{"formula": "bare, unpassivated NiSi(010) (space group No. 62, Pnma setting, b shortest)", "case": "surface Si atom (bonded to 4 Ni and Si, and to Cl of the adsorbate; level with the adsorbate-free surface's top heavy atom) beside intact adsorbed WOCl4, areal coverage of 0.89 per square nanometer", "xc": "PBEsol ΔSCF on r2SCAN+rVV10 geometries", "remark": "its lab check passed, but had no case like this; the thin slab distorts; the surface is metastable, as it has a lower form; at best metastable, as a reacted form is lower", "silicon 2p3/2 electron binding energy below the Fermi level after calibration against a single experimental peak [eV]": 100.01, "Si 2p3/2 chemical shift referenced to the substrate's own Si 2p3/2 line [eV]": 0.25}
{"formula": "reaction star-C4* → CCC* + C* on Co/Si-terminated CoSi(100)", "case": "star-C4: three bare carbon atoms around a fourth", "xc": "harmonic transition-state theory on rev-vdW-DF2", "remark": "this method missed its lab check on barriers; the surface itself rearranges", "log10(k_rev/s⁻¹) at 300 °C, per site at unit coverages": 1.6}
{"formula": "clean molybdenum (110) surface", "case": "MoOCl4 adsorbed on a full inhibitor layer of butanal (bound by butanal → C4H7O* + ½ H2; 5.9 per nm²), A = 1.54 nm² per cell", "xc": "r2SCAN+rVV10", "remark": "not checked against measurements; the adsorbed precursor is ionized, so this holds only at about one per cell", "energy of molecular adsorption, with negative values meaning bound [eV]": -2.09}
{"formula": "gas-phase reaction GaBr3(PH3) → GaBr3 + PH3", "xc": "PBE0-D3(BJ)", "Ga-P bond length to the leaving ligand in the reactant [Å]": 2.476, "cumulative Wiberg-Mayer bond order of the leaving ligand to the remaining fragment": 0.56, "compliance-based force constant of the bond that breaks [N/m]": 67, "Bader fragment charge of the leaving ligand before dissociation [e]": 0.21, "non-ZPE-corrected dissociation energy to fragments in their unrelaxed geometries [kJ mol⁻¹]": 107}
{"formula": "gas-phase ion-pair formation e⁻ + AlCl2(OiPr) → AlCl(OiPr)⁺ (rearranged) + Cl⁻ + e⁻", "xc": "PBE0-D3(BJ)//ωB97X-D3(BJ)", "remark": "not checked against measurements", "0 K thermochemical limit for the reaction [eV]": 8.47}
{"formula": "InGaZnO4 (amorphous)", "case": "O atom (bonded to 1 Ga and 2 Zn; 3.77 Å from the defect) at an O vacancy (charge +2; the missing O was bonded to 2 In and 1 Zn; nearest metals In at 1.9 Å, In at 2.3 Å, Zn at 2.4 Å, Ga at 3.4 Å and Ga at 3.5 Å)", "xc": "r²SCAN", "remark": "not checked against measurements; a learned potential made the glass; includes a lasting rearrangement of the glass; without the cell's charged background, about 0.2 eV higher per unit of positive charge; with the core hole its sign may differ", "initial-state O 1s core-level binding energy shift relative to the O average in the defect-free film [eV]": 0.56, "initial-state ΔBE(O 1s) vs. the same atom without the defect [eV]": 0.32}
{"formula": "amorphous In-Zn-O with In:Zn = 5:1", "case": "In atom (bonded to 6 O; 3.84 Å from the defect) at an O vacancy (charge 0; the missing O was bonded to 4 In; nearest metals In at 2.1 Å, In at 2.2 Å, In at 2.6 Å, In at 2.7 Å and Zn at 3.3 Å)", "xc": "LAK on r2SCAN geometries", "remark": "such values missed their lab check, which had only other elements; a learned potential made the glass; the structure isn't a minimum in HSE06", "¹¹⁵In C_Q [MHz]": 188}
{"formula": "slab model of the tetragonal Hf0.5Zr0.5O2 (110) surface (P42/nmc, free-standing, 3 cation layers)", "case": "indices in the a, b, c = 3.6, 3.6, 5.2 Å setting, Hf/Zr alternating plane by plane, adsorbate-free", "xc": "r2SCAN+rVV10", "remark": "not checked against measurements; the film left that phase as it relaxed, and what it became depends on the search; the k-mesh can miss a band edge", "E_vac − E_VBM averaged over both surfaces [eV]": 7.54, "electron affinity averaged over both surfaces [eV]": 3.17, "theoretical electronic band gap (counting any surface states) [eV]": 4.37}
{"formula": "monoclinic Ga2O3", "case": "nitrogen–vacancy complex (N_O–V_Ga), charge +4, at a 4-fold site of Ga and a 4-fold site of O, C1 but nearly Cs symmetry, local vibrational mode: the 2nd highest of 3", "xc": "r²SCAN", "remark": "its lab check passed, but had no case like this", "Δω_harm (¹⁴N → ¹⁵N at the defect N) [1/cm]": -33.2}
{"formula": "reaction Pt(MeCp)(CH3)* → Pt(MeCp)* + CH3* on Si-terminated PtSi(011) (axes b < a < c)", "xc": "harmonic transition-state theory on RPBE//rev-vdW-DF2", "log₁₀ of the forward rate constant kf (s⁻¹) at 200 °C": 11.1, "log₁₀ of the forward rate constant kf (s⁻¹) at 300 °C": 11.5, "log₁₀ of the forward rate constant kf (s⁻¹) at 400 °C": 11.7, "log10(k_rev/s⁻¹) at 300 °C, per site at unit coverages": 0.7}
{"formula": "SiI2OH* → SiIOH* + I* step on ruthenium/silicon-terminated CsCl-type RuSi(110)", "xc": "rev-vdW-DF2", "Si-I bond length in the transition state (breaking bond) [Å]": 3.34, "magnitude of the TS imaginary frequency with the slab atoms held fixed [1/cm]": 27, "transition-state net Bader charge of the adsorbate [e]": 0.10, "ZPE difference between transition state and initial state [eV]": 0.00}
{"formula": "crystalline InGaZnO4 (R3m) at a substitutional Si doping level of 1.4×10²¹/cm³ (Ga-site fraction 11.1%)", "case": "periodically doped crystal, Ga and Zn segregated by layer, neutral dopants, cell held at the pristine r2SCAN size and shape, no spin-orbit interaction", "xc": "TASK on r2SCAN geometries", "remark": "not checked against measurements", "rigid-band EF − E_CBM of the pure host at equal electron concentration [eV]": 1.249, "DOS at the Fermi level in the rigid-band approximation (undoped host, same electron density) [per eV per cm³]": 2.1e+21}
{"formula": "gaseous NC4H8", "case": "name: the neutral radical of the pyrrolidino ligand", "xc": "ωB97M-V without VV10//ωB97X-D3(BJ)", "permanent dipole moment [D]": 1.98}
{"formula": "substitutional Se on the N site (Se_N) in freestanding monolayer h-BN", "xc": "rev-vdW-DF2", "remark": "the conduction band edge is a weakly bound state; such values missed their lab check", "E_CBM - E(+1/0) [eV]": 2.16, "E_CBM - E(0/−1) [eV]": 0.72}
{"formula": "a-SiO2 (4.1 OH/nm²)", "case": "reaction O-H* + Hf(MeCp)2Me(OMe) → O-Hf(MeCp)2(OMe)* + CH4 (Hf(MeCp)2Me(OMe) = methoxo(methyl)bis(methylcyclopentadienyl)hafnium) at a full inhibitor layer of acetic acid (bound by AcOH + OH* → C2H3O2* + H2O; 3.4 per nm²), A = 1.45 nm² per cell", "xc": "r2SCAN+rVV10", "remark": "not checked against measurements; one patch of a glass that a learned potential made; the slab has a lower form", "transition-state level, with the zero of energy at the separated reactants [eV]": 0.83, "activation energy from the adsorbed state [eV]": 1.70, "ΔETS, inhibited minus uninhibited surface, each at its best site [eV]": 1.56}
{"formula": "Lu5Sn3", "sg": "P63/mcm", "case": "r2SCAN structure", "xc": "LAK", "average carrier speed at the Fermi level [×10⁵ m/s]": 3.17}
{"formula": "SiF2I* dissociation to SiFI* + F* on Ni-terminated δ-Ni2Si(100) (cell axes ordered b < a < c)", "xc": "rev-vdW-DF2", "remark": "not checked against measurements; a bond is so stretched that an adsorbate may be little more than its pieces; an adsorbate has partly split", "reaction energy with each species adsorbed separately [eV]": 0.63}
{"formula": "[Ru(C3H4N2)(OH)(H2O)4]⁺ in aqueous solution", "case": "octahedral, singlet, ligand bound by 1 ring N, protonated at ring N; ligand, in any protonation state: pyrazole", "xc": "ωB97M-V/SMD//B3LYP-D4 with no outer waters", "WBI between Ru and the donor N atom in the ligand ring": 0.47, "ruthenium–hydroxo Wiberg bond order (WBO)": 0.44, "smallest Ru–O(water) Wiberg bond index (WBI)": 0.23, "WBI_max(Ru–OH₂)": 0.28}
{"formula": "polar orthorhombic (Pca21) HfO2 with Sn on 12.5% of the cation sites", "case": "unstressed, one Hf28Sn4O64 special quasi-random structure, single-domain, long axis labelled 1, positive 3 along the polarization relative to the fluorite parent phase", "xc": "r2SCAN+rVV10", "remark": "not checked against measurements", "stiffness coefficient C44 [GPa]": 97, "stiffness coefficient C55 [GPa]": 87, "stiffness coefficient C66 [GPa]": 135}
{"formula": "Cl-terminated Si(001)-2×1 (except at the reaction site)", "case": "reaction SnH4(g) → SnH3* + H* (dissociative adsorption) at the two atoms of one dimer (bare Si and bare Si), in-plane supercell area of 2.36 nm²", "xc": "HSE06-D3(BJ)//r2SCAN+rVV10", "remark": "r2SCAN+rVV10 missed its lab check on barriers", "energy barrier relative to the adsorbed reactants [eV]": 0.01, "energy of the activated complex with the isolated reactants taken as zero [eV]": -1.05, "Ea,rev [eV]": 1.81}
{"formula": "3C-GaP", "case": "tantalum incorporated on the gallium sublattice, neutral defect with 2 unpaired electrons, concentration 1 × 10²⁰ cm⁻³", "xc": "r2SCAN + T-matrix and Boltzmann transport", "remark": "this method missed its lab check; leaves out scattering by the defect's spin or reorientation", "average phonon-defect scattering rate at 0.5 THz due to the mass difference only [ns⁻¹]": 0.025, "average phonon-defect scattering rate at 1 THz due to the mass difference only [ns⁻¹]": 0.56, "average phonon-defect scattering rate at 1.5 THz due to the mass difference only [ns⁻¹]": 6.0, "average phonon-defect scattering rate at 2 THz due to the mass difference only [ns⁻¹]": 85, "average phonon-defect scattering rate at 3 THz due to the mass difference only [ns⁻¹]": 41}
{"formula": "HI(a) → H(a) + I(a) step on a tetragonal MoSi2(112) slab with Si termination and a pre-existing O adlayer of 14.5 atoms per nm²", "case": "in-plane cell area 1.24 nm²", "xc": "harmonic transition-state theory on optB88-vdW//rev-vdW-DF2", "remark": "the same calculation in rev-vdW-DF2 missed its lab check on clean surfaces' barriers; the surface itself rearranges; the layer has a lower arrangement that the search missed; may include a further rebuilding of the surface; the products may have a lower form, or attract", "log10(k_rev/s⁻¹) at 300 °C, per site at unit coverages": -1.8}
{"formula": "stepped 4H-SiC(0001) surface with bilayer steps, H-terminated except at the reaction site", "case": "reaction BH2* → BH* + H* (decomposition of an adsorbed fragment; the group's H moves to a surface C atom that is two bonds from its site) at two neighbouring atoms of a step's edge (C-BH2 and bare C), A = 2.62 nm² per surface cell", "xc": "r2SCAN+rVV10", "remark": "not checked against measurements; other bonds change too", "ΔE_rxn [eV]": -0.62}
{"formula": "the gas-phase dissociation LaCl3(OMe2)⁻ → LaCl2(OMe2)⁻ + Cl", "xc": "ωB97M-V//ωB97X-D3(BJ)", "remark": "not checked against measurements", "dissociation energy at 0 K [eV]": 5.53}